First-principles data

dissociative electron capture by gaseous TaF3(NH2) to give TaF2(NH2)⁻ and atomic fluorine
functional: r2SCAN-D4//ωB97X-D3(BJ)
remark: not checked against measurements
thermochemical threshold energy at 0 K: 5.42 eV

Ru (0001), bare, tricarbonyl(1,3-cyclohexadiene)ruthenium adsorbed on a full inhibitor layer of acetic acid (bound by AcOH → C2H3O2* + ½ H2; 7.6 per nm²), 1.57 nm² supercell
functional: transition-state theory on optB88-vdW//r2SCAN+rVV10
remark: not checked against measurements; with estimated vibrations
log10 of the rate constant of molecular desorption in s⁻¹ (150 °C): 12.3

interface-adjacent O vacancy in the Al2O3/In0.5Ga0.5As(001) heterostructure with a cation-terminated In0.5Ga0.5As surface, 5.8 Å into the amorphous Al2O3 from interface 2, the lower cation-terminated (001) face of In0.5Ga0.5As against Al2O3, at a site bonded to 3 Al
functional: TASK
remark: one site in one model; shallow levels aren't counted; a nearby site is lower; a lower state of another sort isn't counted; a lower structure may be missing
stable charge with the Fermi level at the VBM of In0.5Ga0.5As: 2 e
stable charge with the Fermi level at the CBM of In0.5Ga0.5As: 0.00 e

Al(C2H5)3Br* + TiBr3* ⟶ Al(C2H5)2Br* + Ti(C2H5)Br3* step at the Al-terminated γ-TiAl (110) slab
functional: harmonic transition-state theory on rev-vdW-DF2
remark: this method missed its lab check on barriers
log10 of the forward rate constant in s⁻¹ (200 °C, per site at unit coverages): 8.1
log10 of the forward rate constant in s⁻¹ (300 °C, per site at unit coverages): 8.7
log10 of the forward rate constant in s⁻¹ (400 °C, per site at unit coverages): 9.1
log10 of the backward rate constant in s⁻¹ (300 °C, per site at unit coverages): 3.9